Computed values

compound  space group  system  method  remark  result
AlN  -  (Ti_Al + Y_Al) complex, ground-state structure at each charge state q  DD-r²SCAN  not checked against measurements  (-1/0) charge transition level above the VBM 5.35 eV; pressure coefficient of ε(0/-1) − EV 14 meV/GPa; ∂(E_CBM − ε(0/-1))/∂P 30 meV/GPa
a-InGaZnO (In:Ga:Zn = 1:4:1)  -  Ga atom (neighbours O at 1.82, 1.86, 1.91 and 1.94 Å; nearest metal Ga at 3.03 Å; 3.27 Å from the defect) at interstitial H (charge +1; as a hydroxyl; nearest metals Ga at 2.4 Å, Ga at 2.4 Å, Ga at 2.8 Å, Zn at 2.9 Å and Ga at 3.0 Å)  HSE06 ΔSCF on r²SCAN geometries  not checked against measurements; a learned potential made the glass; without the cell's charged background, about 0.2 eV higher per unit of positive charge  core-electron binding energy shift ΔCEBE of Ga 2p from the Ga mean in the defect-free film 0.65 eV
amorphous In-Ga-O with In:Ga = 3:1  -  O atom (bonded to 4 In; to 3 In and 1 Ga without the defect; 3.07 Å from the defect) at an O vacancy with one H 2.3 Å away (charge -1; as H on metal; the missing O was bonded to 4 In; the metals nearest to the vacant site are Ga at 1.6 Å, In at 2.2 Å, In at 2.3 Å, In at 2.6 Å and In at 3.7 Å)  HSE06 on r²SCAN geometries  such values missed their lab check; a learned potential made the glass; it may ionize in a larger cell; metals trap two of the electrons, and in HSE06 such forms are almost never as stable as charge +1; the sign means little, as η is near 1  ¹⁷O C_Q -3.11 MHz
AbC AbC parallel bilayer of CdI2-structured PbBr2  -  anion positions in capital letters, lowest atomic plane first  HSE06 on r²SCAN+rVV10 geometries  not checked against measurements  K-point valence band edge referenced to the upper vacuum level -7.505 eV; VBM weight on layer 1 from the bottom 50 %; VBM weight on layer 2 from the bottom 50 %; EC(Γ) − E_vac,top -4.006 eV; contribution of layer 1 from the bottom to the conduction band minimum 50 %; contribution of layer 2 from the bottom to the conduction band minimum 50 %
the reaction Co(tmeda)Cl2* → Co(tmeda)Cl* + Cl* on Co(0001)  -  tmeda: tetramethylethylenediamine  RPBE//rev-vdW-DF2  a bond is so stretched that an adsorbate may be little more than its pieces; the path may not begin at the reactant's pose; it probably has a faster way to split; no saddle was found on the path; further bonds break past the saddle  peak energy of the proposed reaction pathway with respect to the adsorbed reactant 0.10 eV
SiH2(NHtBu)2 adsorbed on bare Ta(110)  -  molecular adsorption, coverage 0.81 nm⁻²  r²SCAN+rVV10  at best metastable, as a reacted form is lower in r2SCAN+rVV10  shortest bond from adsorbate Si to surface Ta 2.58 Å; shortest bond from adsorbate N to surface Ta 2.42 Å; shortest bond from adsorbate H to surface Ta 1.90 Å; largest Si-H bond length change upon adsorption 0.160 Å; largest Si-N bond length change upon adsorption 0.110 Å; largest C-N bond length change upon adsorption 0.041 Å
diamond (C)  -  point defect W_C, +1 charge state, electron spin 1/2, approximately tetragonal (D2d) center  r²SCAN on HSE06 geometries  -  net spin magnetization summed over all C sites 0.32 electrons; net spin magnetization summed over all W sites 0.68 electrons
HfO2 (polar orthorhombic, No. 29) doped with Sc and P on 6.25% and 6.25% of the cation sites respectively  -  zero stress, single Hf28Sc2P2O64 SQS, lowest-energy unconstrained switching path found, 32 f.u. reversed  r²SCAN+rVV10  not checked against measurements; the path passes a structure below both polar states; its saddle is one of uniform reversal  ΔEsw (switching barrier) 25.5 meV per formula unit
Si(100)-(2×1) with the dangling bond of each dimer atom saturated by H  -  band of the O-C stretch of CH3 bonded to O (mixed with the C-C stretch of CH2 bonded to C and Si; 3 modes per cell) at the reacting site after the step Si-H* + Si(nPr)(OMe)3 → Si-Si(nPr)(OMe)2* + MeOH, simulation cell of 1.2 nm²  rev-vdW-DF2  not checked against measurements; the product may have lower forms  infrared band strength per cell for out-of-plane polarisation 38 km/mol
clean Si0.5Ge0.5(100)-p(2×2) with buckled dimers  -  F atom (in BF2; bonded to B; one of 2 alike) of reacted BF3 (split into BF2 (on Ge) and F (on Si)), 0.82 nm⁻² coverage  r²SCAN ΔSCF on r²SCAN+rVV10 geometries  not checked against measurements; one random arrangement of the alloy; other products may be lower  F 1s binding energy minus that of F bonded to B in gaseous BF3 -2.71 eV; initial-state contribution to the F 1s core-level shift relative to F bonded to B in gas-phase BF3 -0.12 eV; electronic relaxation part of the fluorine 1s XPS shift, referenced to F attached to B in BF3 vapour -2.59 eV
Pb2ZrTiO6  No. 160  point defect Ni_Ti  r²SCAN with HSE06 band edges  a charge may not be stable; such peaks were too low in GaN; this method missed its lab check on levels  peak photon energy emitted if electron capture by the -1 charge state is radiative 1.76 eV
the transition state for diffusion of S into the Si-terminated Mo3Si(110) surface  -  1.5 S atoms/nm², between its most stable site up to 2.15 Å deep and that 2.15 to 4.3 Å deep  rev-vdW-DF2  -  lower transverse-mode frequency of sulfur in the rigid-lattice approximation 355 1/cm; higher of the two S vibrational frequencies perpendicular to the path (host atoms fixed) 563 1/cm
polar orthorhombic (Pca21) HfO2 with La on 12.5% of the cation sites and compensating vacancies on 3.12% of the O sites, with the dopants filling adjacent cation planes in turn, normal to the polar phase's b axis  -  stress-free, Hf28La4O62 cell  r²SCAN+rVV10  -  ⟨Z*⟩ of La 4.25 e; ⟨Z*⟩ of Hf 5.15 e; ⟨Z*⟩ of O -2.60 e
monoclinic Ga2O3  -  (Be_Ga + Li_Ga) complex, charge -2, spin 1/2, on the Ga site with 4 O at a mean 1.84 Å and the Ga site with 6 O at a mean 2.00 Å, about C1 symmetry, nucleus: Li with 6 O at 1.97 to 2.29 Å, part of the defect, 2.26 Å from the atom with the most spin  HSE  -  A(⁷Li) principal value (smallest in magnitude) 2.74 MHz; intermediate-magnitude principal value of the ⁷Li hyperfine tensor -2.98 MHz; ⁷Li principal hyperfine coupling constant of largest magnitude -3.31 MHz
amorphous SiO2 surface model (OH coverage = 4.1 nm⁻²)  -  band of the Si-O stretch of O bonded to Hf and Si (mixed with the antisymmetric Hf-O stretch of O bonded to Hf and Si; the lower in wavenumber of 2 such; one mode per cell) at the reacting site before the step (O)2HfCl2* + H2O → (O)2HfCl(OH)* + HCl (earlier: HfCl4 binds at O-H and loses Cl as HCl, then the grafted group loses Cl as HCl to another O-H), simulation cell of 1.5 nm²  GGA-PBEsol  one small patch, and a learned potential made the glass  mean bond length ⟨r⟩ of the stretching bonds 1.614 Å
IrAl  No. 221  tantalum on an iridium site at an antiphase domain boundary lying on (110), R = 1/2[1-11], after in-plane sliding away from the ideal structure  r²SCAN  not checked against measurements; the guest's magnetic state differs between sites  E_seg at the site nearest the fault plane, negative for binding -1.062 eV